When a N_O center (next to 1 Ru and 2 W) in WRuO5 (space group #38) (-0.75% biaxial strain in the (100) plane (indexed on the ordered cell), 20% N doping) is calculated with PBEsol, the lattice parameter a is 3.754 angstrom, the b-axis lattice constant is 3.880 angstrom, the unit cell dimension c is 12.20 angstrom, the average distance from the dopant site to its 3 nearest neighbors is 1.970 angstrom and the change in cell volume per atom is 0.464 %. We ran r²SCAN on In substituting for Si (next to 4 Mo, 6 Si and 2 W) in W2TiMoSi4 (space group Pmm2) (1 in 16) and found that its lattice parameter a is 3.142 angstrom, its b-axis lattice constant is 7.540 angstrom, its average distance from the dopant site to its 12 nearest neighbors is 2.877 angstrom and its change in cell volume per atom is 0.890 %.